Simulation summary

At the r²SCAN level, a Ga atom (neighbours O at 1.82, 1.84, 1.87 and 1.87 Å; nearest metal Ga at 3.09 Å; 4.13 Å from the defect) at an O vacancy holding one H (charge 0; as H on metal; the missing O was bonded to 3 Ga; nearest metals Ga at 1.7 Å, Ga at 2.5 Å, Ga at 2.7 Å, Ga at 3.2 Å and Ga at 3.7 Å) in Ga2O3 in the amorphous state (remark: not checked against measurements; a learned potential made the glass; this method's Ga and In couplings were 30 to 70% too small in two measured radicals; the isotropic part lacks core polarization; this form is never the stable one in HSE06) shows an isotropic ⁶⁹Ga hyperfine coupling of 77.7 MHz, a principal ⁶⁹Ga hyperfine value (smallest in size) of 75.1 MHz, a principal ⁶⁹Ga hyperfine value (middle in size) of 75.6 MHz and a principal ⁶⁹Ga hyperfine value (largest in size) of 82.6 MHz.

At the r²SCAN level, the metal with the most spin at an O vacancy holding one H (charge 0; with one electron trapped on metals) in amorphous InGaZnO4 (cooled at 270 K/ps) (remark: not checked against measurements; a learned potential made the glass; this method's Ga and In couplings were 30 to 70% too small in two measured radicals; the isotropic part lacks core polarization; such forms are almost never the stable ones; most sites may ionize in a larger cell) shows an isotropic ⁶⁹Ga hyperfine coupling (mean over 5 sites where that is Ga) of 1906 MHz, an isotropic ⁶⁹Ga hyperfine coupling (lowest of 5 sites where that is Ga) of 1123 MHz, an isotropic ⁶⁹Ga hyperfine coupling (highest of 5 sites where that is Ga) of 4092 MHz and a scatter (1σ) of the isotropic ⁶⁹Ga hyperfine coupling (over 5 sites where that is Ga) of 1233 MHz.

At the HSE06 on r²SCAN geometries level, a Ga atom (neighbours O at 1.90, 1.91 and 1.97 Å; nearest metal Zn at 2.87 Å; 4.04 Å from the defect) with the most spin in its sphere at an O vacancy holding one H (charge 0; as H on metal; the missing O was bonded to 2 Ga and 1 Zn; nearest metals Ga at 1.8 Å, Ga at 1.8 Å, Zn at 2.2 Å, Ga at 3.0 Å and Zn at 3.1 Å) in amorphous GaZnO_x (Ga/Zn = 2/1) (remark: not checked against measurements; a learned potential made the glass; this method's Ga and In couplings were 30 to 70% too small in two measured radicals; the isotropic part lacks core polarization; this form is never the stable one in HSE06) shows an isotropic ⁶⁹Ga hyperfine coupling of 4204 MHz, a principal ⁶⁹Ga hyperfine value (smallest in size) of 4126 MHz, a principal ⁶⁹Ga hyperfine value (middle in size) of 4126 MHz and a principal ⁶⁹Ga hyperfine value (largest in size) of 4361 MHz.